We ran DLPNO-CCSD(T)/CBS//B3LYP-D4 plus ωB97M-V/SMD solvation with no outer waters on the reaction [SbF₅(OH)]⁻ + HF ⇌ [SbF₆]⁻ + H₂O in aqueous solution (remark: not checked against measurements, and ωB97M-V/SMD's mean absolute error on binding constants is 8.1 log units) and found that its log K at 25 °C is 3.0. When the aqueous equilibrium [WO4]²⁻ + C2H4O2 + H2O ⇌ [WO2(C2H3O2)(OH)3]²⁻ (ligand, in any protonation state: acetate) is calculated with r2SCAN-D4/SMD//B3LYP-D4 with no outer waters (remark: not checked against measurements, and ωB97M-V/SMD's mean absolute error on binding constants is 8.1 log units), the log K at 25 °C is -1.5. We ran LC-ωPBE-D3(BJ)/SMD//B3LYP-D4 with no outer waters on the aqueous equilibrium [MoO3(O2)]²⁻ + H2O2 ⇌ [MoO2(O2)2]²⁻ + H2O (ligand, in any protonation state: peroxide) (remark: not checked against measurements, and ωB97M-V/SMD's mean absolute error on binding constants is 8.1 log units) and found that its log K at 25 °C is 4.2. When the substitution step from [Hf(OH)₄(H₂O)₂] + H₃PO₄ to [Hf(HPO₄)(OH)₂(H₂O)₃] + H₂O in water (ligand, in any protonation state: phosphate) is calculated with r2SCAN-D4/SMD//B3LYP-D4 with 12 explicit outer waters (remark: not checked against measurements, and ωB97M-V/SMD's mean absolute error on binding constants is 1.8 log units), the log K at 25 °C is 7.0. We ran ωB97M-V/C-PCM//B3LYP-D4 with no outer waters on the substitution step from [WO(O₂)₂(H₂O)₂] + H₂O₂ to [WO(HO₂)(H₂O₂)(O₂)(OH)] + H₂O in water (ligand, in any protonation state: peroxide) (remark: not checked against measurements, and ωB97M-V/SMD's mean absolute error on binding constants is 8.1 log units) and found that its log K at 25 °C is -4.7. We ran ωB97M-V/SMD//B3LYP-D4 with 12 explicit outer waters plus a DLPNO-CCSD(T) correction found without them on the reaction [TiO(H₂O)₅]²⁺ + C₂H₅NO₂ ⇌ [TiO(C₂H₅NO₂)(H₂O)₄]²⁺ + H₂O in aqueous solution (ligand, in any protonation state: glycinate) (remark: not checked against measurements, and ωB97M-V/SMD's mean absolute error on binding constants is 1.8 log units) and found that its log K at 25 °C is 2.1. We ran r2SCAN-D4/SMD//B3LYP-D4 with 12 explicit outer waters on the aqueous equilibrium [TiO(H2O)5]²⁺ + C2H2O4 ⇌ [TiO(C2H2O4)(H2O)4]²⁺ + H2O (ligand, in any protonation state: oxalate) (remark: not checked against measurements, and ωB97M-V/SMD's mean absolute error on binding constants is 1.8 log units; a structure keeps a stray imaginary mode) and found that its log K at 25 °C is 2.3. When the uptake of one C₅H₈O₂ molecule by [Hf(OH)₄(H₂O)₂](aq) to produce [Hf(C₅H₇O₂)(OH)₃(H₂O)](aq) with loss of 2 H₂O (ligand, in any protonation state: acetylacetonate) is calculated with ωB97M-V/C-PCM//B3LYP-D4 with no outer waters (remark: not checked against measurements, and ωB97M-V/SMD's mean absolute error on binding constants is 8.1 log units), the log K at 25 °C is 8.6. When the ligand substitution [TiO(H₂O)₅]²⁺ + C₆H₈O₇ ⇄ [Ti(C₆H₇O₇)(OH)(H₂O)₃]²⁺ + 2 H₂O in aqueous medium (ligand, in any protonation state: citrate) is calculated with r2SCAN-D4/SMD//B3LYP-D4 with no outer waters (remark: not checked against measurements, and ωB97M-V/SMD's mean absolute error on binding constants is 8.1 log units), the log K at 25 °C is 2.7. We ran DLPNO-CCSD(T)/CBS//B3LYP-D4 plus ωB97M-V/SMD solvation with no outer waters on the aqueous equilibrium [Hf(OH)4(H2O)2] + NH3 ⇌ [Hf(NH3)(OH)4(H2O)] + H2O (remark: not checked against measurements, and ωB97M-V/SMD's mean absolute error on binding constants is 8.1 log units) and found that its log K at 25 °C is 2.9. When the aqueous equilibrium [Ge(H3SiO4)(OH)3] + H4SiO4 ⇌ [Ge(H3SiO4)2(OH)2] + H2O (ligand, in any protonation state: silicate) is calculated with PBE0-D3(BJ)/SMD//B3LYP-D4 with no outer waters (remark: not checked against measurements, and ωB97M-V/SMD's mean absolute error on binding constants is 8.1 log units), the log K at 25 °C is 0.0. We ran LC-ωPBE-D3(BJ)/SMD//B3LYP-D4 with no outer waters on the substitution step from [Ti(OH)₄(H₂O)₂] + H₄SiO₄ to [Ti(H₃SiO₄)(OH)₃(H₂O)₂] + H₂O in water (ligand, in any protonation state: silicate) (remark: not checked against measurements, and ωB97M-V/SMD's mean absolute error on binding constants is 8.1 log units) and found that its log K at 25 °C is 4.0.